We ran r²SCAN with a full core hole on an O atom (neighbours Ga at 1.92 Å (which has 5 O), In at 2.13 Å (6 O), In at 2.19 Å (6 O), Zn at 2.36 Å (5 O)) in amorphous phase of In-Ga-Zn-O with 2:3:1 cation stoichiometry (defect-free cell from quench 5, reconstructed into a lower-energy geometry, 1 eV spectral smearing, energy scale anchored to the experimental peak of ZnO) (remark: not checked against measurements; a learned potential made the glass) and found that its peak cross-section of the O K-edge absorption (1st of 4 peaks) is 1.11 Mb, its peak cross-section of the O K-edge absorption (2nd of 4 peaks) is 0.62 Mb, its peak cross-section of the O K-edge absorption (3rd of 4 peaks) is 0.59 Mb and its peak cross-section of the O K-edge absorption (4th of 4 peaks) is 0.42 Mb.

We ran r²SCAN with a full core hole on an O atom (neighbours Ga at 1.85 Å (which has 5 O), Ga at 1.86 Å (5 O), Zn at 1.99 Å (4 O)) in non-crystalline Ga-Zn oxide of metal composition Ga:Zn = 5:1 (melt-quench model no. 1, without defects, 1 eV smearing, energy calibration from the experimental ZnO peak position) (remark: not checked against measurements; a learned potential made the glass) and found that its peak cross-section of the O K-edge absorption (1st of 3 peaks) is 0.90 Mb, its peak cross-section of the O K-edge absorption (2nd of 3 peaks) is 0.93 Mb and its peak cross-section of the O K-edge absorption (3rd of 3 peaks) is 0.47 Mb.

We ran r²SCAN with a full core hole on an O atom (neighbours Ga at 1.92 Å (which has 5 O), In at 2.09 Å (5 O), In at 2.18 Å (6 O)) in non-crystalline In-Ga oxide of metal composition In:Ga = 2:1 (melt-quench model no. 4, without defects, 1 eV smearing, energy calibration from the experimental ZnO peak position) (remark: not checked against measurements; a learned potential made the glass) and found that its peak cross-section of the O K-edge absorption (1st of 2 peaks) is 0.78 Mb and its peak cross-section of the O K-edge absorption (2nd of 2 peaks) is 1.01 Mb.

We ran LAK with a full core hole on r²SCAN geometries on an O atom (neighbours Ga at 1.87 Å (which has 4 O), Zn at 1.99 Å (5 O), Zn at 2.03 Å (4 O), In at 2.29 Å (5 O)) in a-InGaZnO4 (cooling rate 270 K/ps) (defect-free cell from quench 8, reconstructed into a lower-energy geometry, 1 eV spectral smearing, energy scale anchored to the experimental peak of ZnO) (remark: not checked against measurements; a learned potential made the glass) and found that its peak cross-section of the O K-edge absorption (1st of 3 peaks) is 0.83 Mb, its peak cross-section of the O K-edge absorption (2nd of 3 peaks) is 0.90 Mb and its peak cross-section of the O K-edge absorption (3rd of 3 peaks) is 0.37 Mb.

When an O atom (of a hydroxyl; neighbours Ga at 1.88 Å (which has 4 O), Zn at 1.98 Å (4 O); H at 1.037 Å; 1.04 Å from the defect) at interstitial H (charge +1; as a hydroxyl; nearest metals Ga at 2.3 Å, Zn at 2.4 Å, Ga at 2.4 Å, Ga at 2.6 Å and Zn at 2.7 Å) in amorphous Ga-Zn oxide (Ga:Zn = 1:2) (1 eV broadening, energy scale calibrated to ZnO's measured peak) is calculated with r²SCAN with half a core hole (remark: not checked against measurements; a learned potential made the glass), the peak cross-section of the O K-edge absorption (1st of 2 peaks) is 0.96 Mb and the peak cross-section of the O K-edge absorption (2nd of 2 peaks) is 1.41 Mb.